DFT results

compound & space group & system & theory & remark & result \\
\hline
Li2B2S5 & Cmcm & Sb substituting for S (site 1 of 3), 1 in 30 & r2SCAN meta-GGA & - & net spin magnetic moment per cell 1 μ_B; maximum atom-resolved spin moment 0.191 μ_B \\
triclinic BaBiSe₃ & P-1 & S_Se (5-fold site), 1 in 18 & r2SCAN meta-GGA & - & lattice parameter a 5.847 angstrom; b-axis lattice constant 8.084 angstrom; c-axis length 8.346 angstrom; avg. dopant–NN distance (5 neighbors) 3.112 angstrom; volume change per atom -0.847 % \\
trigonal ScTiIr & P31m & - & MVS & - & near-Fermi-level density of states (DOS, window half-width ≈ 0.4 eV) 0.937 states/eV per atom \\
InGa3Al2Te6 & Cm & - & HSE06+D3 & - & cell volume per atom 32.0 Å³ per atom \\
LaAgCuZn3 & P-6m2 & neutral He interstitial, 36-atom cell, from the pure elements & r2SCAN meta-GGA & - & ΔE_f 1.16 eV \\
orthorhombic MgCd₂S₃ & Cmc2₁ & (1 0 0) slab, 18.4 Å film & r2SCAN-L & - & EA 4.01 eV \\
Y2S2Te & Immm & - & PET-OMAD-S (machine-learned potential) & - & cell volume per atom 29.1 Å³ per atom \\
Cu2CdSnS3Se & Cm & neutral Sn-on-S antisite (site 1 of 2), 32-atom cell & r2SCAN meta-GGA & - & mean radial shift ⟨Δr⟩ of the defect's first neighbours (negative if inward) 0.248 angstrom; greatest distance moved by any host atom 0.563 angstrom \\
wurtzite AlN & P6₃mc & Ru_Al, 1 in 36 & PET-OMat-S (machine-learned potential) & - & ΔE_sub 6.38 eV \\
orthorhombic InPb₂I₅ & Fmmm & neutral Iᵢ, 32-atom cell, from the pure elements & LAK & doubtful: it includes the strain energy of another functional's geometry & ΔE_f 2.20 eV \\
cubic MoCu₃Te₄ & P-43m & Se_Te, 1 in 16 & r2SCAN+SOC & doubtful: it includes the strain energy of another functional's geometry & ΔE_sub -0.42 eV \\
monoclinic Sr₃LaAg₂Zn₂ & Cm & - & vdW-DF2 & doubtful: it includes the strain energy of another functional's geometry & mixing enthalpy with respect to Amm2 Sr₂AgZn and Amm2 La₂AgZn 9.166 meV per atom \\
hexagonal BaSr₂Au₆ & P6/mmm & - & DFT (PBEsol) & doubtful & near-Fermi-level density of states (DOS, window half-width ≈ 0.2 eV) 0.263 states/eV per atom \\
rhombohedral Ba₂NiZn & R3m & - & HSE06 hybrid DFT & doubtful: it includes the strain energy of another functional's geometry & heat of formation -0.11 eV per atom \\
Rb2Sb2SSe3 & P1 & I substituting for Se (site 1 of 3), 1 in 12 & HSE06 hybrid DFT & - & ΔE_sub 0.28 eV \\
Sc4SiSe3 & I4/mmm & (100) surface, 10.8 Å film & SevenNet-0 (machine-learned potential) & - & specific surface energy 0.55 J/m² \\